[PBEsol] MgYPt2 (Fm-3m): E_form = -1.0 eV per atom
[MACE-MPA-0 (machine-learned potential)] Au2MgO4 (No. 88): E_form = -0.9 eV per atom
[optB88-vdW] CuAg2Al (I4/mmm): E_form = 0.0 eV per atom
[rVV10] Ir3VY2 (No. 166) (remark: doubtful: it includes the strain energy of another functional's geometry): E_form = -0.8 eV per atom
[HSE06] Ru3HfB (No. 221): E_form = -0.7 eV per atom
[r²SCAN-L] ordered IrGa0.75Al0.25 (No. 123): E_form = -0.5 eV per atom
[r²SCAN+D3(BJ)+SOC] Sn3HfS6Te2 (No. 156): E_form = -0.7 eV per atom
[HSE06] Ag2HgSnSe4 (I-42m): E_form = -0.3 eV per atom
[vdW-DF-cx] InGa4N2As3 (R3m) (remark: doubtful: it includes the strain energy of another functional's geometry): E_form = 0.0 eV per atom
[PBEsol] PbBiO2I (I4mm): E_form = -1.2 eV per atom
[r2SCAN] Al2ScLa (No. 123): E_form = -0.4 eV per atom
[LDA] yttrium monoantimonide (No. 194) (remark: doubtful: it includes the strain energy of another functional's geometry): E_form = -1.1 eV per atom; vs expt.: YSb (NaCl type, Fm-3m): formation enthalpy = -50 kcal/mol
[r2SCAN] ordered CaPdRuSi0.5Ge1.5 (No. 5): E_form = -0.7 eV per atom
[MS-B86bl] Mg2HgSSe2 (No. 156): E_form = -0.9 eV per atom
[LDA] ordered SnHgSe0.5Te1.5 (No. 160) (remark: doubtful: it includes the strain energy of another functional's geometry): E_form = -0.2 eV per atom
[HSE06] LaCa2O3 (No. 164): E_form = -2.9 eV per atom
[r2SCAN] Zn2TiMg (No. 225): E_form = -0.1 eV per atom
[PBEsol+D3] CdPbNa2Cl6 (No. 146): E_form = -1.7 eV per atom
[RPA@r²SCAN] PdSrP (No. 187): E_form = -1.0 eV per atom
[MACE-MPA-0 (machine-learned potential)] Al3AuSc2 (No. 166): E_form = -0.6 eV per atom
[PBEsol] SnCs2Cl5Br (No. 107): E_form = -1.6 eV per atom
[WC] B3GaN4 (No. 156) (remark: doubtful: it includes the strain energy of another functional's geometry): E_form = -0.7 eV per atom
[r2SCAN] LaInGa (P3m1): E_form = -0.7 eV per atom
[PET-OMat-S (machine-learned potential)] stannite CdCu2SiTe4: E_form = -0.2 eV per atom
[LDA] ordered Zn0.5Hg0.5SnP1.5Sb0.5 (No. 1): E_form = 0.0 eV per atom
[SevenNet-l3i5 (machine-learned potential)] Sc4Sb3Se (No. 221): E_form = -1.1 eV per atom
[MS0] RuTi4 (No. 166): E_form = -0.4 eV per atom
[LAK] ordered SrSe0.5Te0.5 (No. 123): E_form = -2.1 eV per atom
[WC] AlIn2YN4 (No. 65) (remark: doubtful: it includes the strain energy of another functional's geometry): E_form = -0.8 eV per atom
[HSE06] PbFe3 (No. 194): E_form = 0.2 eV per atom
[r2SCAN] Al2PdFe (No. 123): E_form = -0.6 eV per atom
[PBEsol] calcium difluoride (No. 58): E_form = -3.9 eV per atom; vs expt.: CaF2 (fluorite, Fm-3m): formation enthalpy = -1219.6 kJ/mol (298 K)